Calculated properties

## Mo2CoNi2 [I4mm], on the lattice of Fe2CoNi2
AM05 results
net spin moment: 0.29 μ_B/atom

## HfZrW2Cr2 intermetallic [Imm2], uniaxial strain ε = -0.8% along [010]
GGA-PBE results
electronic DOS in a window of about ±0.2 eV centered on the Fermi energy: 0.533 states/eV per atom

## indium gallium phosphide InGaP2 [R3m], same cell size and shape as InGaAs2
revPBE results
remark: doubtful: the gap is so narrow that the bands may be crossed or inverted
calculated minimum direct band gap: 0.030 eV
observed: unstrained Ga0.5In0.5P (CuPt-ordered, R3m): band gap = 1.85 eV (298 K, ordered alloy, smallest gap observed)

## tungsten titanium telluride WTi3Te8 [P-6m2]
rVV10 results
remark: without LO-TO splitting
highest Γ-point phonon frequency: 264 1/cm